DFT results

crystal & symmetry & case & functional & remark & formation energy [eV atom⁻¹] \\
\hline
CaH$_2$GeO$_4$ & #122 & - & LAK & doubtful: it includes the strain energy of another functional's geometry & -1.99 \\
B$_4$N$_2$AsP & #1 & - & DFT-r2SCAN & doubtful: it includes the strain energy of another functional's geometry & -0.27 \\
K2AlInTe4 & I-42m & - & DFT-PBE & - & -0.77 \\
Ni$_6$Co$_3$Ru$_2$Fe & #8 & - & DFT-PBEsol & - & 0.08 \\
Sn4PbGe3Se8 & - & sheet & DFT (LDA) & - & -0.24 \\
Rh$_4$CdZnO$_8$ & #216 & - & DFT (LDA) & doubtful: it includes the strain energy of another functional's geometry & -1.09 \\
BiSbSeTe$_2$ & #160 & sheet, 1L & PBEsol+D3(BJ) & - & -0.07 \\
ordered Si$_{0.5}$Ge$_{0.5}$ & #51 & - & DFT-PBE & doubtful: it includes the strain energy of another functional's geometry & 0.02 \\
Ge3SSeTe & Cm & - & DFT-PBEsol & - & -0.20 \\
HfZr7C5N3 & Cm & - & DFT-PBEsol & - & -1.38 \\
ordered Ta$_{0.75}$Nb$_{0.25}$Cr$_2$ & #156 & - & MACE-MPA-0 (machine-learned potential) & - & -0.10 \\
NiCoHfSi$_2$ & #12 & - & WC & - & -0.78 \\
BaCuRuAs2 & I-4m2 & - & DFT-PBE & - & -0.49 \\
Sn$_2$Pt$_3$PdTi$_4$Si$_2$ & #35 & - & DFT-r2SCAN & - & -0.90 \\
La2SO6 & C2/c & - & DFT-PBEsol & - & -2.83 \\
Ti$_2$HfN$_3$ & #139 & - & DFT-PBE & doubtful: it includes the strain energy of another functional's geometry & -1.72 \\
sudovikovite (platinum diselenide) & - & - & DFT-r2SCAN & doubtful: it includes the strain energy of another functional's geometry & -0.43 \\
Co$_6$FePt & #225 & - & PET-OMat-S (machine-learned potential) & - & -0.02 \\
WMoCr$_2$N$_4$ & #42 & - & DFT-PBE & doubtful & -0.35 \\
GaAlNAs & P3m1 & - & DFT-r2SCAN & - & -0.46 \\
LaY3O6 & P3m1 & - & DFT-PBE & doubtful: it includes the strain energy of another functional's geometry & -3.53 \\
potassium metaantimonate & #148 & - & MACE-MPA-0 (machine-learned potential) & - & -1.79 \\
RuSn$_2$Ba$_3$O$_9$ & #164 & - & SevenNet-0 (machine-learned potential) & - & -2.05 \\
SnSi$_5$ & #38 & - & AM05 & doubtful: it includes the strain energy of another functional's geometry & 0.10 \\